Computed values

1. a-InGaZnO4 (low density, 5.24 g/cc), O atom (bonded to 1 In and 2 Ga; 3.58 Å from the defect) at an O vacancy (charge 0; the missing O was bonded to 2 In and 1 Zn; nearest metals In at 1.6 Å, In at 1.7 Å, Zn at 2.2 Å, Ga at 3.2 Å and Zn at 3.3 Å): HSE06 on r2SCAN geometries (remark: such values missed their lab check; a learned potential made the glass) C_Q (e²qQ/h) of ¹⁷O 4.04 MHz